Calculated properties

Task: estimate the CHGNet 0.3.0 (machine-learned potential) result for CdCoO2 [P4/mmm, #123] (remark: not the ground state).
Answer: lowest optical-branch frequency at the BZ center (negative for an imaginary mode) -227.9 cm-1